* In-Ga-Bi compound In5Ga5Bi (space group P-6m2): r2SCAN reflectance at 450 nm 82 %, reflectance at 550 nm 81 %, reflectance at 633 nm 82 %, reflectance at 650 nm 82 %
* La2Au3GaAl4 (space group P-4m2): r2SCAN bare Drude plasma energy 4.76 eV, minimum principal-axis bare plasma energy ħω_p,min 3.33 eV, energy of the lowest plasmon mode 13.02 eV, negative of the ratio of the real to the imaginary part of the permittivity at 633 nm 0.04, total solar absorptance of an opaque surface 41 %, T_vis of a 10 nm film 26 %
* calcium aluminum niobium oxide Ca2AlNbO6 (space group I4/m): HSE06 computed electronic band gap 4.9 eV
* Pd-Cu-Ag compound Pd14CuAg (space group Amm2): r2SCAN average Bader volume per Pd atom 15.2 Å^3, average Bader volume per Cu atom 11.6 Å^3, average Bader volume per Ag atom 14.8 Å^3
* Ba2CaV2O18P4 (space group Pc): r2SCAN density of states effective mass for electrons 20 m_e, 300 K effective density of conduction-band states NC 2.3e+21 cm⁻³, splitting between the lowest and second-lowest conduction bands 0.00 eV, hole mass 19 m_e, effective hole mass for density of states calculations 11 m_e, valence-band effective DOS at 300 K 8.9e+20 cm⁻³
* Ca-Mg-Sn compound CaMgSn (space group P4/nmm): r2SCAN energy above the convex hull 24 meV atom⁻¹, crystal binding energy relative to isolated atoms 2.98 eV per atom, mass per unit volume 3.69 g/cm³, E_form (SOC) -0.627 eV per atom
* cesium lithium neptunium chloride CsLiNpCl6 (space group P-31c): r2SCAN+U magnitude of CQ(Li) 0.0087 MHz, position of the highest-frequency peak in the lithium NQR spectrum 0.0043 MHz, main component Vzz of the EFG tensor at Cl 4.56 ×10²¹ V/m², EFG asymmetry parameter η at the Cl site 0.60, magnitude of CQ(Cl) 9.00 MHz, position of the highest-frequency peak in the chlorine NQR spectrum 4.76 MHz
* Pd-Zn compound Pd8Zn (space group I4/mmm): r2SCAN (ρλ)_max (worst transport axis) 7.33 ×10⁻¹⁶ Ω m²